orthorhombic KCO2 in Pbam, shear strain of +4.5% between the [010] and [001] directions / revPBE / mean electron mass 1.72 m_e
Sc2In3Al2N7 in R3m / GGA-PBEsol / mean electron mass 0.52 m_e
monoclinic ordered Mg0.6Zn0.4O in C2/m, (001) biaxial strain, ε = +1.6% / GGA-PBE / mean electron mass 0.27 m_e
titania-II in Pbcn / GLLB-SC / mean electron mass 2.10 m_e; vs observed: TiO2 (anatase, I41/amd): electron mass 1 m_e (single crystal)
MgGe3O4 in Amm2 / revPBE / mean electron mass 0.41 m_e
layered lithium niobite / r²SCAN / mean electron mass 1.66 m_e
rhombohedral YSc2InN4 (yttrium scandium indium nitride) in R-3m, -2.4% uniaxial deformation along [0001] / GGA-PBEsol / mean electron mass 0.39 m_e
rhombohedral NaBa3BiO6 (sodium barium bismuth oxide) in R-3c, -2% uniaxial deformation along [1-100] / LDA / mean electron mass 0.51 m_e